Simulation summary

With PBEsol, we obtain for Te incorporated on the Cl sublattice in a sheet of scandium oxychloride (1 in every 8 substituted) a M$_{tot}$ per cell of 1 μ_B and a largest local magnetic moment (spin contribution) of 0.575 μ_B.
With r2SCAN, we obtain for Ru incorporated on the Cd sublattice in chalcopyrite cadmium silicon arsenide (space group I$\bar{4}$2d, No. 122) (1 in every 10 substituted) a M$_{tot}$ per cell of 2 μ_B and a largest local magnetic moment (spin contribution) of 1.153 μ_B.
Calculations on a neutral P interstitial in monoclinic In$_{3}$Ga$_{2}$Al$_{3}$P$_{8}$ (space group Pm, No. 6) (calculated in a cell of 32 atoms) with BEEF-vdW (remark: doubtful) yield a M$_{tot}$ per cell of 1 μ_B and a largest local magnetic moment (spin contribution) of 0.166 μ_B.
Calculations on Cu incorporated on the Ti sublattice in tausonite (STO) (1 in every 7 substituted) with PBEsol yield a M$_{tot}$ per cell of 1.025 μ_B and a largest local magnetic moment (spin contribution) of 0.450 μ_B.